compound	space group	method	volume [Å³ per atom]
ordered Sn0.5Ge0.5Te	Cm	r²SCANh	31
NaSiB3	R-3m	r²SCAN+rVV10	12
Ta2SrN4	P2_1/c	hybrid DFT (HSE06)	17
BeSnB2O6	R-3	hybrid DFT (HSE06)	8
W4RuMg3Ba8O24	Pm-3m	r²SCAN+U	13
NdCr19O48	R3	r²SCAN+U	16
W8Se9S16	P-3	r²SCAN+rVV10	20
Zr4N3H	R3m	DFT (r2SCAN)	12